Calculations on the recoil ejection of SiBr3 from the surface of initially clean Si(100)-p(2×2) (asymmetric dimers) with 8.5 Br/nm² added (SiBr3 with 1 Si-Si bond to the surface given a translational kick straight out along the normal, its Si starting 1.48 Å under the highest atom, in a 1.18 nm² cell at 0 K) with r2SCAN meta-GGA yield a length of its Si-Si bond to the surface (before the kick) of 2.40 Å, an average intra-group Si-Br bond length before the kick of 2.21 Å and a total Bader charge of the group before recoil of -0.16 e. With HSE06 hybrid DFT, we obtain for a hydrogen–chlorine defect pair (H_i–Cl_C) in 4H-SiC (No. 186) (at a cubic (k) C lattice site, total spin moment 0 μB in the +2 charge state and 1 μB in the +1 charge state) (remark: such barriers missed their lab check, and real ones can be far lower) a hole capture barrier from Marcus theory (initial charge state +1) of 1.47 eV. With DFT (PBEsol), we obtain for the band of the scissor of CH2 bonded to C and N (mixed with the antisymmetric deformation of CH3 bonded to C; 2 modes per cell) at the reacting site after the step O-SiMe3* + SiH2(NEt2)2 → O-SiH2(NEt2)* + SiMe3(NEt2) (earlier: SiMe3(NMe2) binds at O-H and loses NMe2 as HNMe2) on OH-terminated α-cristobalite SiO2(101) with 4.9 single Si-OH groups per nm² (1.6 nm² surface cell) (remark: such values missed their lab check in r2SCAN+rVV10; the product may have lower forms) an intensity-weighted mean harmonic frequency of 1428 cm^-1. Calculations on antipolar orthorhombic (Pbca) ZrO2 with Al on 6.25% of the cation sites and Ta on 6.25% of the cation sites (clamped to the polar phase's (001) plane at 0% biaxial strain, in its own lowest orientation, one quasi-random Zr28Al2Ta2O64 cell) with DFT-LDA (remark: not checked against measurements) yield a total energy difference with respect to the Pca2_1 ferroelectric film of 8.0 meV per formula unit. With r2SCAN meta-GGA, we obtain for an O atom (bonded to 4 Zn; 2.75 Å from the defect) at an O vacancy (charge 0; the missing O was bonded to 1 In and 2 Zn; nearest metals Zn at 1.7 Å, In at 1.8 Å, Zn at 2.3 Å, Zn at 3.4 Å and Zn at 3.5 Å) in amorphous InZnO_x (In/Zn = 1/1) (remark: such values missed their lab check; a learned potential made the glass; the structure isn't a minimum in HSE06) a C_Q (e²qQ/h) of ¹⁷O of 3.27 MHz and an electric field gradient asymmetry parameter of 0.53. Calculations on TiO2:B,Ta (α-PbO2 type, 1 B_Ti + 1 Ta_Ti per 16 f.u.) (lowest-energy configuration found, zero stress) with r²SCAN+rVV10 (remark: this method missed its lab check; the rutile cell can't hold a distortion that may lower it; these methods wrongly put other TiO2 phases below rutile; the α-PbO2-type cell's phonons weren't tested) yield an E − E_rutile of -10.1 meV per formula unit. With r2SCAN meta-GGA, we obtain for germanium atom replacing aluminum at the Σ3 [1-10](112) symmetric tilt grain boundary in RhAl of CsCl type (replacing the least crowded aluminum atom, one solute atom for every 0.87 nm²) (remark: not checked against measurements) a bulk-to-segregation-site energy difference for the solute, substitutional in bulk RhAl as reference (negative = exothermic segregation) of -0.44 eV. Calculations on an In atom (neighbours O at 2.11, 2.11, 2.13, 2.17, 2.20 and 2.31 Å; nearest metal Zn at 2.95 Å) in a-In–Ga–Zn–O with cation ratio In:Ga:Zn = 2:1:3 (quenched structure 4, no defects) with r²SCAN ΔSCF (remark: not checked against measurements; a learned potential made the glass) yield an In 3d core-level shift (CLS) from the mean In binding energy in the pristine film of -0.70 eV. With HSE06-D3(BJ)//r²SCAN+rVV10, we obtain for the reaction La(OH)3* → La vacancy + La(OH)3(g) at a top La atom (originally bonded to 9 F) on LaF3(0001) (1.33 nm² supercell) (remark: not checked against measurements) a desorption energy of the etching product of 6.14 eV. Calculations on randomly placed interstitial B atoms in RuAl (Pm-3m) (2.8 per 100 lattice sites) with DFT (PBEsol) yield a closest B···B contact of 3.63 Å, a shortest B–Al distance of 1.97 Å, a shortest B–Ru distance of 2.02 Å, a closest Al···Al contact of 2.54 Å, a shortest Al–Ru distance of 2.38 Å and a closest Ru···Ru contact of 2.85 Å. Calculations on the band of the O-H stretch of OH bonded to three Y (one mode per cell) at the reacting site after the step O-H* + MoO2Cl2 → O-MoO2Cl* + HCl on hydroxylated bixbyite-type Y2O3(111) (3.1 bridging OH nm⁻²) (1.9 nm² surface cell) with r²SCAN+rVV10 (remark: such values missed their lab check in r2SCAN+rVV10; the product may have lower forms) yield a harmonic frequency of 3819 cm^-1, an anharmonicity-corrected wavenumber (Morse model) of 3631 cm^-1 and a harmonic frequency of the deuterated isotopologue (D replacing H) of 2780 cm^-1. With r2SCAN meta-GGA, we obtain for an added boron atom in amorphous Ta2N (ensemble average over cells, no zero-point contribution) (remark: not checked against measurements; a most stable site has a host atom moved to another place, and a lower one may have been missed; a site's energy may be too low, if the glass itself settled; a learned potential made the glass) a solution energy at the most stable site per atom, relative to α-rhombohedral B of -1.66 eV. With r²SCAN+rVV10, we obtain for the Co monomer on Cu(100) with a quarter of the first-layer atoms replaced by Ge (remark: this method missed its lab check on metal adatoms; the added element's arrangement is assumed; one such structure, met by chance) an adsorption energy from the isolated gas-phase atom, surface-incorporated or rearranged configuration of -3.825 eV. Calculations on a magnesium–carbon defect pair (Mg_Hf–C_O) in ZrHfO4 (No. 7) (alloy with ordered site occupancies, energetically preferred defect structure taken separately for each charge) with HSE06 hybrid DFT (remark: not checked against measurements) yield a formation energy relative to the unstrained crystal at -1.5% hydrostatic volume strain, charge +2, Fermi energy at the valence band edge of 84 meV, a formation energy relative to the unstrained crystal at +1.5% hydrostatic volume strain, charge +2, Fermi energy at the valence band edge of -100 meV, an E_form(ε_biax = -2%) − E_form(ε_biax = 0), (001) plane, q = +2, E_F = E_V of 105 meV, an E_form(ε_biax = +2%) − E_form(ε_biax = 0), (001) plane, q = +2, E_F = E_V of -196 meV, a ΔE^f (q = +2, E_F = E_v, σ ∥ [100], ε = -1%) of 27 meV and a ΔE^f (q = +2, E_F = E_v, σ ∥ [100], ε = +1%) of -30 meV. Calculations on the reactant complex of the gas-phase abstraction MoHCp(CO)3 + O → MoCp(CO)3 + OH (S = 1) with ωB97X-D3(BJ) yield a relative entropy at 298 K and 1 bar (vs. separated reactants) of -97.3 J/(mol K), an internuclear distance R(Mo–O) of the additional bond between the two reactant fragments of 1.73 Å, a Mayer bond order of the additional Mo–O bond between the two reactants of 1.93, a sum of Hirshfeld charges on the atoms of the first reactant of 0.38 e and a net unpaired spin population on the atoms from the first reactant of 1.61. Calculations on the ReCl5 + SiH4 → Re(SiH3)Cl4 + HCl silylation transition state in the gas phase (via the spin-triplet route) with ωB97X-D3(BJ) yield an imaginary frequency magnitude of 744 cm^-1, an internuclear distance R(Re–H) of the additional bond between the two reactant fragments of 1.85 Å, a Mayer bond order of the additional Re–H bond between the two reactants of 0.25, an internuclear distance R(Cl–Si) of the additional bond between the two reactant fragments of 2.89 Å, a Mayer bond order of the additional Cl–Si bond between the two reactants of 0.12 and a sum of Hirshfeld charges on the atoms of the first reactant of -0.12 e. Calculations on a vacancy–strontium defect pair (V_O–Sr_Hf) in monoclinic HfO2 (No. 14) (O site with 3 Hf ligands, mean bond length 2.08 Å, net spin moment 1 μB when the charge is -1 and 0 μB when it is -2) with HSE06 hybrid DFT (remark: the host also self-traps holes; such values missed their lab check) yield a FWHM at 0 K of the luminescence from hole capture by a centre of charge -2 of 0.48 eV. Calculations on Cl on O's site next to Zn on Ga's site in β-Ga2O3 (C2/m) (charge +1, spin 1/2, on the Ga site with 4 O at a mean 1.84 Å and the O site with 3 Ga at a mean 1.91 Å, about C1 symmetry, nucleus: Ga with 4 O at 1.82 to 1.88 Å, 3.12 Å from the atom with the most spin) with r²SCAN on HSE06 geometries yield a ⁶⁹Ga quadrupole coupling constant of 21.0 MHz and an atomic spin population (Voronoi partitioning) of -0.004 electrons. With r²SCAN+rVV10, we obtain for an F atom (bonded to Mo; F-Mo 1.83 Å; one of 2 alike) of intact adsorbed MoF6 on bare TiO2 anatase (101) surface (adsorption density 0.86 nm⁻²) (remark: at best metastable, as a reacted form is lower) a vertical position with respect to the top non-H surface atom prior to adsorption of 1.8 Å. With optB86b-vdW on r²SCAN geometries, we obtain for a scandium-on-silicon substitution in Ni3Si (No. 221) (chemical potentials bounded by the elemental phases or spontaneous vacancy formation, competing compounds not considered) (remark: not checked against measurements) a dissolution energy of Sc from bulk Sc (Ni-rich) of -1.39 eV and a dissolution energy of Sc from bulk Sc (Si-rich) of 0.41 eV. With optB88-vdW//rev-vdW-DF2, we obtain for the reaction WBr5* + AlH2* → WBr4* + AlH2Br* on W(110) (remark: this method puts whole depositions too far uphill) an energy change of the surface reaction, each species adsorbed on its own of -0.96 eV. Calculations on a Ga atom (bonded to 5 O; 3.42 Å from the defect) at an O vacancy (charge 0; the missing O was bonded to 3 Ga; nearest metals Ga at 1.5 Å, In at 2.2 Å, Ga at 2.8 Å, Ga at 2.9 Å and Ga at 3.4 Å) in amorphous InGaO_x (In/Ga = 1/2) with r2SCAN meta-GGA (remark: such values missed their lab check; a learned potential made the glass) yield a ⁷¹Ga C_Q of 17.4 MHz and an electric field gradient asymmetry parameter of 0.79. Calculations on the ligand-exchange reaction SiH3N(CH3)2(g) + In(CH3)3(g) → SiH2(CH3)(N(CH3)2)(g) + InH(CH3)2(g) with ωB97X-D3(BJ) yield a r(Si–H) of the reacting bond in the first reactant of 1.49 Å, a first-reactant Mayer bond order for the Si–H bond that undergoes reaction of 0.95, a Hirshfeld stockholder charge of the first reactant's silicon atom of 0.34 e, an In–C interatomic distance for the bond undergoing reaction in the second reactant of 2.15 Å, a Mayer bond index for the In-C bond that reacts in the second reactant of 1.03 and a Hirshfeld partial charge on the In atom of the second reactant of 0.60 e. With DFT (PBEsol), we obtain for the band of the C-H stretch of CH3 bonded to Al and Mo (the higher in wavenumber of 2 such; one mode per cell) at the reacting site after the step AlHMe2 → AlMe2* + H* on bare Mo(110) (1.1 nm² cell) (remark: not checked against measurements; the product may have lower forms) an infrared band strength per cell for out-of-plane polarisation of 0.7 km/mol. Calculations on an O atom (neighbours In at 2.02 Å (which has 4 O), In at 2.08 Å (5 O), In at 2.32 Å (6 O), In at 2.44 Å (6 O); 2.48 Å from the defect) at an O vacancy (charge +2; the missing O was bonded to 3 In; nearest metals In at 2.3 Å, In at 2.3 Å, In at 2.4 Å, Zn at 3.1 Å and In at 3.6 Å) in amorphous In-Zn oxide (In:Zn = 2:1) with LAK on r²SCAN geometries (remark: such values missed their lab check; a learned potential made the glass) yield a C_Q (e²qQ/h) of ¹⁷O of -2.41 MHz and an electric field gradient asymmetry parameter of 0.73. With rev-vdW-DF2, we obtain for the band of the in-plane vibration of H bonded to three Rh (the higher in wavenumber of 2 such; 2 modes per cell) at the reacting site after the step H2 → H* + H* (H2 dissociates at a bond to H) on clean Rh(111) (1.0 nm² surface cell) (remark: such values missed their lab check in r2SCAN+rVV10; the product may have lower forms) an intensity-weighted mean harmonic frequency of 790 cm^-1. Calculations on Be on In's site next to S on P's site in zinc-blende InP (F-43m) (charge 0, C3v symmetry, local vibrational mode: the 2nd highest of 6) with RPBE at r²SCAN's lattice (remark: may lie within the host's longitudinal optical band) yield an ω_harm (64-site cell, 1 k-point) of 376 cm^-1. Calculations on an O atom (bonded to 1 Ga and 3 Zn; 2.78 Å from the defect) at an O vacancy holding one H (charge -1; as H on metal; the missing O was bonded to 2 Ga and 2 Zn; nearest metals Zn at 1.3 Å, Ga at 1.9 Å, Ga at 2.4 Å, Zn at 2.5 Å and Zn at 2.9 Å) in a-In–Ga–Zn–O with cation ratio In:Ga:Zn = 1:1:4 with LAK on r²SCAN geometries (remark: such values missed their lab check; a learned potential made the glass; metals trap two of the electrons, and in HSE06 such forms are almost never as stable as charge +1) yield a C_Q (e²qQ/h) of ¹⁷O of 1.88 MHz. Calculations on SiH3SiHSiH3 on CoSi2(111) with Si termination and an Cl precoverage of 9.0 per nm² (supercell area of 1.12 nm²) with optB88-vdW//rev-vdW-DF2 (remark: the same calculation in rev-vdW-DF2 missed its lab check on clean surfaces; the layer rearranges into a higher form than its reference, and a lower one may exist; may include a further rebuilding of the surface) yield a formation energy with SiH4(g) and H2(g) as reference states of 1.11 eV. Calculations on ZrN (Fm-3m) (in compression along [111], other stresses relaxed) with r2SCAN meta-GGA yield a shortest Zr–N bond length at peak stress among bonds present in the unstrained crystal of 2.28 Å and a maximum Zr–N bond length at peak stress (bonds as defined in the unstrained crystal) of 2.28 Å. Calculations on the aqueous conversion of [Sb(C6H4O7)(H2O)2]⁻ (roughly square pyramidal, singlet, ligand bound by 1 alcohol O and 2 carboxyl O) to [Sb(C6H5O7)(OH)]⁻ (seesaw, singlet, ligand bound by 1 alcohol O and 2 carboxyl O, protonated at carboxyl O) (balanced by liquid water; ligand, in any protonation state: citrate) with LC-ωPBE-D3(BJ)/SMD//B3LYP-D4 with no outer waters (remark: not checked against measurements) yield a standard Gibbs energy change (ΔG°, 25 °C) of -11.2 kJ/mol. With LDA on r²SCAN+rVV10 geometries, we obtain for a vacuum-separated Hf0.5Zr0.5O2 (111) slab containing 6 cation layers and constructed from the monoclinic structure (space group P21/c) (alternating Hf/Zr cation planes, unpassivated, 2 Y_Hf + 1 V_O per 49 Å² surface cell, dopants in the top cation layer) (remark: the same calculation in r2SCAN+rVV10 missed its lab check) a segregation energy relative to the middle of the film (negative = favorable) of -0.924 eV per Y.